DFT results

MoRu₅ (#65)
functional: PBEsol+DMFT
max. long-lived d moment (PM state): 0.129 μ_B
largest instantaneous d-shell magnetic moment: 1.767 μ_B
m*/m_band: 1.201

Sn₃S₂Se₂Te₂ (#156)
functional: HSE12
calculated band gap: 0.00 eV

GaAl₃P₃As (#156)
functional: GGA-PBEsol
C33: 170.2 GPa
C44: 35.40 GPa
ν_VRH: 0.273
theoretical Vickers hardness (H_v, empirical model): 6.651 GPa
polycrystalline P-wave velocity: 6.687 km s⁻¹
transverse acoustic velocity v_T in polycrystalline form: 3.738 km s⁻¹

Y₂MnB₂C₂ (#72)
functional: GGA-PBE
enthalpy of formation: -0.10 eV/atom